formula  symmetry  functional  remark  highest phonon wavenumber at q = 0 (without LO–TO splitting) [cm⁻¹]
AgCu2Al4  I4mm  PET-MAD-S 1.6 (machine-learned potential)  without LO-TO splitting  300
MgHg₂Se₃  No. 44  PBEsol  without LO-TO splitting  277
Ta5Ru6Cu  Immm  PET-OMat-S (machine-learned potential)  without LO-TO splitting  205
Hf₂CrSi₂  No. 127  SevenNet-0 (machine-learned potential)  without LO-TO splitting  471
InSnSb  No. 186  PET-MAD-S 1.6 (machine-learned potential)  without LO-TO splitting  139
Ca₃Ag₃As₂Sb  No. 189  PET-OMat-S (machine-learned potential)  without LO-TO splitting  218
Y₆AlSb₂  No. 189  PET-OMAD-S (machine-learned potential)  without LO-TO splitting  302
TiVCrMn  P4mm  SevenNet-0 (machine-learned potential)  without LO-TO splitting  252
Ti₂TaGe  No. 123  PET-MAD-S 1.6 (machine-learned potential)  without LO-TO splitting  269
Au₃Ag₆In₂  No. 12  PBEsol  without LO-TO splitting  157
NbMoO₄  No. 119  PET-OMAD-S (machine-learned potential)  without LO-TO splitting  576
Nb₂CSTe  No. 156  SevenNet-l3i5+D3(BJ) (machine-learned potential)  without LO-TO splitting  576